{"compound": "ordered Ba0.5Sr0.5TiO3", "space_group": "No. 8", "observed": "Ba0.5Sr0.5TiO3 (alloy, Pm-3m): optical gap = 3.2 eV (film, spin-coated at 8000 rpm on Si, annealed at 850 C, Tauc plot from reflectance)", "method": "LDA+U", "computed band gap [eV]": 2.32}
{"compound": "NiPtCuAl3", "space_group": "No. 25", "system": "at p = 2.5 GPa", "method": "hybrid DFT (HSE06)", "computed band gap [eV]": 0.00}
{"compound": "Pb2Si2CGe3", "space_group": "Cmm2", "method": "DFT (r2SCAN)", "volume [Å³/atom]": 22.8}
{"compound": "MgLa2SiO6", "space_group": "No. 148", "method": "evGW0@PBEsol", "computed smallest direct gap [eV]": 6.629}
{"compound": "RuFeNi4", "space_group": "No. 47", "method": "SevenNet-0 (machine-learned potential)", "volume [Å³/atom]": 11.6}
{"compound": "ordered Ga0.75Al0.25P0.625Sb0.375", "space_group": "No. 160", "system": "ε_biax = -0.8% in the (11-20) plane", "method": "DFT (r2SCAN)", "strain normal to the (11-20) plane [%]": 0.516}
{"compound": "C31H19N3", "space_group": "No. 9", "system": "ε_biax = -1% in the (001) plane", "method": "HSE06+D3(BJ)", "computed smallest direct gap [eV]": 3.169}
{"compound": "Mg3Al2Se6", "space_group": "No. 146", "method": "DFT (PBEsol)", "mean electron mass [m_e]": 0.22}
{"compound": "Mo8Ir", "space_group": "I4/mmm", "method": "MS0", "density of states within about 0.2 eV of the Fermi level [states/eV per atom]": 0.928}
{"compound": "TiFe3Cd2", "space_group": "No. 123", "method": "BLYP", "remark": "doubtful", "computed band gap [eV]": 0.00}
{"compound": "AuCl3", "space_group": "No. 14", "method": "r²SCAN+D3(BJ)", "remark": "doubtful", "hole mass (harmonic mean over directions) [m_e]": 2.192}
{"compound": "stibivanite (Sb2VO5)", "space_group": "No. 15", "system": "ferromagnetic (001) planes stacked antiferromagnetically", "method": "HSEsol", "remark": "doubtful: it includes the strain energy of another functional's geometry", "energy relative to the ferromagnetic start [meV per V atom]": -8.24}